{"compound": "gas-phase dissociation BH2(SiMe3) → BH(SiMe3) + H", "method": "r2SCAN-D4//ωB97X-D3(BJ)", "remark": "not checked against measurements", "0 K bond dissociation energy [eV]": 4.08}
{"compound": "an isolated pair of neutral Cr and Te atoms", "system": "lowest electronic state found, spin-unrestricted", "method": "scalar-relativistic r2SCAN", "⟨S²⟩ at 1.3 Å": 12.02, "⟨S²⟩ at 1.4 Å": 12.02, "⟨S²⟩ at 1.5 Å": 12.02, "⟨S²⟩ at 1.6 Å": 6.11, "⟨S²⟩ at 1.8 Å": 6.17, "⟨S²⟩ at 2 Å": 6.29}
{"compound": "As dangling bond (backed by two Ga and one As) near the interface of Al2O3 on As-terminated GaAs(001)", "system": "1.2 Å into the GaAs from interface 1, the upper As-terminated (001) face of GaAs against Al2O3, total charge 0, reaction: As• + H2 → As-H + H", "method": "RPBE", "remark": "one path at one site in one model; the released atom ends up bonded, not free; not checked against measurements", "reaction energy [eV]": 0.48}
{"compound": "alpha-quartz O₂Si", "space_group": "P3₂21", "system": "C on the O site, charge -1, C1 symmetry, atom: the defect's C, with 2 Si as neighbours", "method": "r2SCAN", "on-site IFC along the stiffest principal axis (rest of the lattice fixed) [eV/Å²]": 47.7, "self-force constant along the middle principal axis with the rest of the lattice frozen [eV/Å²]": 12.1, "smallest eigenvalue of the on-site force-constant matrix with all other atoms held fixed [eV/Å²]": 4.87}
{"compound": "solid HfF₄", "space_group": "C2/c", "system": "etch reaction HfF4(s) + PEt3(g) → HfF4(PEt3)(g)", "method": "HSE06-D3(BJ)//r2SCAN+rVV10", "remark": "only r2SCAN+rVV10 has a lab check's verdict", "ΔE_overall per atom removed [eV]": 1.34}
{"compound": "Cu", "space_group": "Fm-3m", "system": "Mn solute atom at the (111) surface, unreconstructed stepped (332) surface, 11.7 Å wide terraces, close-packed B steps with triangular microfacets, one step-edge Cu replaced by Mn every 7.6 Å along the edge", "method": "PBEsol", "Mn magnetic moment [μ_B]": 4.0}
{"compound": "4H-SiC", "space_group": "P63mc", "system": "Mn on Si's site, 4H polytype, charge +1, spin 1, on the hexagonal site of Si, about C3v symmetry, nucleus: Si with 4 C at 1.87 to 1.90 Å, 3.11 Å from the atom with the most spin, mean of 3 alike", "method": "HSE06", "remark": "may be spin-contaminated", "net unpaired spin inside the atomic Voronoi polyhedron [electrons]": 0.007, "s-orbital spin population in the atom's PAW sphere [electrons]": 0.002, "p contribution to the site's PAW-sphere spin magnetisation [electrons]": 0.006, "d-orbital spin population in the atom's PAW sphere [electrons]": -0.002}
{"compound": "Si₃N₄ in the amorphous state", "system": "reaction Si-N + H2S → Si-SH + H-N of one molecule with one Si-N bond, single reaction site picked for a low TS: breaking bond 1.82 Å, first shell of attacked Si 4 N, first shell of leaving N 3 Si, angles to the bond at leaving atom 90° and 134°", "method": "r2SCAN+rVV10", "remark": "a learned potential made the glass; other bonds change too; the molecule is no longer intact at the start", "zero-point correction ΔE_ZPE for the intact molecule adjacent to the bond before reaction (vs. isolated molecule and pristine glass) [eV]": 0.15}
{"compound": "gas-phase reaction [Y(NHMe)3]2 → 2 Y(NHMe)3", "method": "a collision-limit estimate on r2SCAN-D4//PBE0-D3(BJ)", "remark": "not checked against measurements", "upper-limit estimate of log10(k∞ / s⁻¹) at T = 200 °C": -7.5, "upper-limit estimate of log10(k∞ / s⁻¹) at T = 300 °C": -2.8, "upper-limit estimate of log10(k∞ / s⁻¹) at T = 400 °C": 0.5}
{"compound": "Si(NH₂)₃(N(SiH₃)₂) + H₂O → Si(OH)(NH₂)₃ + SiH₃(NHSiH₃) (in water)", "system": "un-ionized molecules at 1 M in pure water, without explicit solvation", "method": "PBE0-D3(BJ)/SMD//B3LYP-D4", "remark": "checked against only a few measurements", "reaction free energy at 25 °C [kJ/mol]": -35.9}
{"compound": "one arsenic atom incorporated on the silicon sublattice in the outermost plane of the silicon-terminated (110) face of Mo₃Si", "method": "BEEF-vdW on rescaled rev-vdW-DF2 geometries", "remark": "the same calculation in rev-vdW-DF2 missed its lab check on pure metals", "ΔE_sub (As from AsH₃(g) − 3/2 H₂(g), Si to Si(s)) [eV]": -1.39, "energy of segregation from the corresponding site 3.2 Å deep to this site (negative if favorable) [eV]": -1.84}
{"compound": "Cl-Si(111) with one Si-Cl bond on each topmost Si atom", "system": "recoil ejection of SiCl from the surface, kick 50° from the outward normal at a random open azimuth to the group SiCl as a whole, which has 3 Si-Si bonds to the surface and whose Si lies 2.06 Å below the highest atom, 1.15 nm² cell at 0 K", "method": "PBEsol on r2SCAN geometries", "remark": "the same calculation in r2SCAN missed its lab check on differences between elements' cohesive energies", "energy cost of removing a neutral SiCl group with both fragment and surface held rigid [eV]": 5.94}
{"compound": "the gas-phase ion-pair formation e⁻ + BrF5 → BrF4⁺ + F⁻ + e⁻", "method": "ωB97M-V//ωB97X-D3(BJ)", "remark": "not checked against measurements", "thermochemical reaction threshold ΔE(0 K) [eV]": 9.84}
{"compound": "gas-phase reaction SiH3Cl → SiH3 + Cl", "method": "PBE0-D3(BJ)", "remark": "not checked against measurements", "molar reaction enthalpy at 298 K [kJ/mol]": 444.8, "reaction entropy ΔS at T = 298 K and p = 1 bar [J/(mol K)]": 131}
{"compound": "amorphous indium zinc oxide with an atomic In:Zn ratio of 1:3", "system": "O atom (bonded to 1 In and 3 Zn; 2.98 Å from the defect) at interstitial H (charge -1; as a hydroxyl; nearest metals In at 2.4 Å, Zn at 2.5 Å, Zn at 2.6 Å, Zn at 2.8 Å and Zn at 2.9 Å)", "method": "LAK on r2SCAN geometries", "remark": "such values missed their lab check; a learned potential made the glass; it may ionize in a larger cell; metals trap two of the electrons, and in HSE06 such forms are almost never as stable as charge +1; includes a lasting rearrangement of the glass", "nuclear quadrupole coupling constant C_Q of ¹⁷O [MHz]": 2.97}
{"compound": "elementary step *BOC(CF₃)(CHC(CF₃)(O)) → *hfac + *B over Ir(211)", "system": "hfac: hexafluoroacetylacetonate", "method": "harmonic transition-state theory on RPBE//rev-vdW-DF2", "decadic logarithm of the forward rate coefficient in s⁻¹ at 200 °C": 2.4, "decadic logarithm of the forward rate coefficient in s⁻¹ at 300 °C": 4.3, "decadic logarithm of the forward rate coefficient in s⁻¹ at 400 °C": 5.6, "log10 kb (s⁻¹ per site, unit coverages) at 300 °C": 3.0}